Simulation summary

When trigonal AgTaAs2O8 in P-3m1, trigonal is calculated with r2SCAN meta-GGA, the VB1–VB2 splitting is 0.00 eV.
We ran r2SCAN meta-GGA on triclinic Bi3B7O12 in P-1, triclinic and found that its VB1–VB2 splitting is 0.57 eV.
When rhombohedral ScSb3Te6 in R-3m, rhombohedral is calculated with r2SCAN+rVV10, the VB1–VB2 splitting is 0.15 eV.
When triclinic Ta2Li8O9 in P-1, triclinic is calculated with r2SCAN meta-GGA, the VB1–VB2 splitting is 0.00 eV.
We ran r2SCAN+rVV10 on C8H4ClNO2 in Pna21 and found that its VB1–VB2 splitting is 0.00 eV.
We ran r2SCAN meta-GGA on K2PdHgH6 in Fm-3m and found that its VB1–VB2 splitting is 2.13 eV.
We ran r2SCAN+rVV10 on triclinic Ag2BaGeTeSe3 in P1, triclinic and found that its VB1–VB2 splitting is 1.51 eV.
We ran r2SCAN+rVV10 on hexagonal SrNaI3 in P-6, hexagonal and found that its VB1–VB2 splitting is 0.00 eV.
We ran r2SCAN meta-GGA on Ba8Zr3Sb4O24 in I4/mmm and found that its VB1–VB2 splitting is 0.03 eV.
When monoclinic Au2Cs4O in C2/m, monoclinic is calculated with r2SCAN meta-GGA, the VB1–VB2 splitting is 0.03 eV.
When monoclinic BeCaKBr5 in C2/c, monoclinic is calculated with r2SCAN+rVV10, the VB1–VB2 splitting is 0.00 eV.
We ran r2SCAN+rVV10 on tetragonal rubidium tetrachloroplatinate (Rb2PtCl4) in P4/mmm, tetragonal and found that its VB1–VB2 splitting is 0.00 eV.
We ran r2SCAN+rVV10 on orthorhombic gallium(II) bromide (GaBr2) in Pnna, orthorhombic and found that its VB1–VB2 splitting is 0.00 eV.
When rhombohedral ZnK2Rb2P2 in R-3m, rhombohedral is calculated with r2SCAN+rVV10, the VB1–VB2 splitting is 0.13 eV.
We ran r2SCAN+rVV10 on PbAu2Cl8 in I422 and found that its VB1–VB2 splitting is 0.15 eV.
When triclinic C18H10Cl4N2 in P-1, triclinic is calculated with r2SCAN+rVV10, the VB1–VB2 splitting is 0.00 eV.
We ran r2SCAN+rVV10 on RbKUS4 in Cmcm and found that its VB1–VB2 splitting is 0.10 eV.
We ran r2SCAN meta-GGA on AgScP2O7 in C2 and found that its VB1–VB2 splitting is 0.86 eV.
We ran r2SCAN+rVV10 on tetragonal InCuI4 in I-4, tetragonal and found that its VB1–VB2 splitting is 0.00 eV.
When trigonal Ca10P6O24Te in P-3, trigonal is calculated with r2SCAN meta-GGA, the VB1–VB2 splitting is 0.00 eV.
When tetragonal potassium chloroplatinate (K2PtCl6) in I4/m, tetragonal is calculated with r2SCAN+rVV10, the VB1–VB2 splitting is 0.00 eV.
When monoclinic BiBaBSe4 in P21/m, monoclinic is calculated with r2SCAN+rVV10, the VB1–VB2 splitting is 0.24 eV.
When monoclinic C8H8BrClO in P21/c, monoclinic is calculated with r2SCAN+rVV10, the VB1–VB2 splitting is 0.00 eV.
When monoclinic AlRb3F6 in C2/m, monoclinic is calculated with r2SCAN meta-GGA, the VB1–VB2 splitting is 0.00 eV.